Simulation summary

When interstitial hydrogen near the interface of SiO$_2$ with Si$_{0.75}$Ge$_{0.25}$(110) pseudomorphically strained to Si (0.1 Å into the Si0.75Ge0.25 from interface 2, bonded to 1 O at charge +1, bonded to 1 Si at charge -1) is calculated with DFT-r2SCAN (remark: one site in one model; a metastable level in HSE06; its depth differs with its charge; the same calculation in HSE06 missed its lab check), the +1/0 trap level above the Si$_{0.75}$Ge$_{0.25}$ valence band edge is 0.46 eV.
When the hydrogen interstitial (H_i) in the vicinity of the interface between HfO$_2$/SiO$_2$ and Si$_{0.75}$Ge$_{0.25}$(001) coherently strained to silicon (0.7 Å into the amorphous SiO2 from interface 4, the lower (001) face of Si0.75Ge0.25 against SiO2, bonded to 1 O at charge +1, bonded to 1 Si at charge -1) is calculated with HISS (remark: one site in one model; one charge is only metastable; the defect moves or rebonds away from this site; not converged with the cell's size; its depth differs with its charge; the same calculation in HSE06 missed its lab check), the 0/-1 trap level above the Si$_{0.75}$Ge$_{0.25}$ valence band edge is -0.79 eV.